First-principles data

VCo2NiSi2 (#31), (100) surface, 7.3 Å film
functional: MACE-MPA-0 (machine-learned potential)
γ_surf: 2.40 J/m²

ZrVNi4 (#12), (100) surface, 11.7 Å film
functional: PET-OMat-S (machine-learned potential)
γ_surf: 2.05 J/m²

Li2MgZrO4 (#119), (100) surface, 4.2 Å film
functional: r2SCAN+D3(BJ)-ATM
γ_surf: 1.08 J/m²

HfZrSiGe (Pmn21), (100) surface, 3.8 Å film
functional: GGA-PBEsol
γ_surf: 1.94 J/m²